DFT results

Task: estimate the DFT-r2SCAN result for Be solute in cubic ScAl (space group Pm$\bar{3}$m, #221) (chemical-potential range limited by precipitation of the pure elements or by vacancies forming spontaneously, without other compounds as competing phases) (remark: this method missed its lab check; may not be converged with the cell's size; this route is in doubt).
Answer: Sc-rich equilibrium activation enthalpy of diffusion via V_Sc, with its most stable site as the zero of energy 4.65 eV and Al-rich equilibrium activation enthalpy of diffusion via V_Sc, with its most stable site as the zero of energy 1.74 eV